Computed values

According to r²SCAN, F on O's site in amorphous InGaZnO4 (cooled at 3 K/ps) (at an O site originally bonded to Ga at 1.85 Å, Zn at 1.97 Å, Zn at 2.14 Å, In at 2.21 Å, Fermi level at the conduction band minimum, against ½F2 and ½O2) (remark: a learned potential made the glass; not checked against measurements; one site in one model) has a formation energy (charge +1) of -0.68 eV.
According to RPBE//rev-vdW-DF2, CH3C(CH2)(O)C(CH2)CH2 adsorbed on Ru(10-11) (remark: the same calculation in rev-vdW-DF2 missed its lab check) has a formation energy (against CH4(g), H2O(g) and H2(g)) of 6.60 eV.
According to r²SCAN+rVV10//rev-vdW-DF2, H adatom on Mo(321) precovered with 9.0 Cl atoms per nm² (A = 1.11 nm²) (remark: the same calculation in rev-vdW-DF2 missed its lab check on clean surfaces) has a formation energy (against H2(g)) of -0.53 eV and a change in adsorption energy from the clean surface (positive if weaker) of 0.36 eV.